r2SCAN predicts that a neutral Al vacancy in Hf₅Al₂N₃ (R3̄m, rhombohedral) (40-atom cell, from the pure elements) has a ΔEf of 3.5 eV.
HSE06 gives a neutral Ga vacancy (site 1 of 4) in Ti₃Ga₅ (Pmmm, orthorhombic) (32-atom cell) a density of states within about 0.4 eV of the Fermi energy of 0.390 states/eV per atom.
PET-OMat-S+D3(BJ) (machine-learned potential) predicts that TiSnS₃Se (Pm, monoclinic) (remark: without LO-TO splitting) has a top zone-centre optical mode of 362 1/cm.
r2SCAN predicts that YAu₈Al₂ (C2/m, monoclinic) has an a-axis lattice constant of 14.05 angstrom, a cell length b of 4.219 angstrom, a cell length c of 7.634 angstrom, a theoretical density of 14.22 g/cm3, an average distance from each atom to its closest neighbor of 2.714 angstrom and a cell angle beta (conventional cell) of 117.5 deg.
r2SCAN+rVV10 predicts that the (110) surface plane of Ta₃WMo₂ (P4/mmm, tetragonal) (6.8 Å film) has a work function φ of 4.8 eV.
PBEsol gives the (100) surface plane of Co₂Pt (C2/m, monoclinic) (7.7 Å film) a work function φ of 4.8 eV.
r2SCAN gives As on the S site in RbAuHgS₂ (P1̄, triclinic) (1 in 12) a largest atomic spin magnetic moment of 0.231 Bohr magnetons.
PBEsol+DMFT predicts that Ba₃YNb₂O₉ (P3̄m1, trigonal) has a max. long-lived d moment (PM state) of 0.216 Bohr magnetons and a largest instantaneous d-shell moment m_inst of 1.409 Bohr magnetons.
HSE06 gives Ni12AlAs3 (P4/mmm) a formation energy from the elements of -0.2 eV per atom.
HSE06 predicts that Nb on the Sn site in Mg₃CdSn₂O₈ (C2/m, monoclinic) (1 in 4) has a computed largest energy gap near the Fermi level of 2.026 eV, a computed occupied-unoccupied gap of 0.980 eV and a total magnetization of the cell of 1 Bohr magnetons.
r2SCAN predicts that Ba on the K site (site 1 of 2) in Cs₃RbK₂Sb₂ (P3m1, trigonal) (1 in 8) has an a-axis lattice constant of 6.219 angstrom, a cell length c of 11.99 angstrom, a doped-site bond distance d_avg, averaged over the 3 nearest neighbours of 3.530 angstrom and a relative change in volume per atom of 0.324 %.
LDA gives the (100) surface of Cd3Se2Te (Imm2) (13.2 Å film) an ionization potential (IP) of 5.7 eV.
PBEsol gives Al on the Co site (site 2 of 5) in Co₅Pd₂Ni (R3m, rhombohedral) (20% Al) an a-axis lattice constant of 2.617 angstrom, a cell length c of 48.63 angstrom, a doped-site bond distance d_avg, averaged over the 12 nearest neighbours of 2.572 angstrom and a relative change in volume per atom of 3.263 %.
SevenNet-0 (machine-learned potential) gives the (010) surface of SnGe5 (P21/m) (6.2 Å film, hydrogen-capped) a surface energy referenced to the bulk and molecular H₂ of 0.094 J m-2.
optB86b-vdW gives a neutral Sc vacancy (site 1 of 3) in Y₂Sc₃InN₆ (Pm, monoclinic) (24-atom cell) (remark: doubtful: the moment doesn't fit the electron count, so bands are partly filled on this k-mesh) a computed largest energy gap near the Fermi level of 0.861 eV and a computed occupied-unoccupied gap of 0.000 eV.
PBEsol predicts that a neutral In-on-Al antisite defect (next to 4 P) in In₃Al₃P₂As₄ (P3m1, trigonal) (48-atom cell) has a computed largest energy gap near the Fermi level of 0.531 eV and a computed occupied-unoccupied gap of 0.531 eV.
PBEsol gives Cu on the Ag site in La₂AgBi (P4/mmm, tetragonal) (1 in 8) a substitution energy E_sub of 0.6 eV.
PET-OMat-S (machine-learned potential) predicts that Pb on the Al site (site 4 of 5) in Pt₃NiAl₅ (P3m1, trigonal) (1 in 20) has a substitution energy E_sub of 1.8 eV.
r2SCAN predicts that the (110) surface plane of half-Heusler NaCdAs (13.8 Å film) has an electron affinity χ of 3.3 eV.
r2SCAN predicts that Ga₂Sn₂Bi (I4/mmm, tetragonal) has a mean atomic volume of 25 A^3/atom.
HSE06 predicts that Cu substituting for Zn in Nb4ZnSnC2 (P-6m2) (1 in 4) has a density of states within about 0.4 eV of the Fermi energy of 0.373 states/eV per atom.
r2SCAN+D3(BJ) gives a neutral Cu vacancy in Ba₂Cu₂HfS₅ (C2/m, monoclinic) (30-atom cell) a computed largest energy gap near the Fermi level of 0.517 eV and a computed occupied-unoccupied gap of 0.000 eV.
revTPSS gives ordered Hf₀.₅Ti₀.₅N (I4₁/amd, tetragonal) a density of states within about 0.4 eV of the Fermi energy of 0.393 states/eV per atom.
PBEsol+DMFT gives La substituting for Sr in SrYNi2Ge4 (C2) (1 in 4) a max. long-lived d moment (PM state) of 0.060 Bohr magnetons and a largest instantaneous d-shell moment m_inst of 0.988 Bohr magnetons.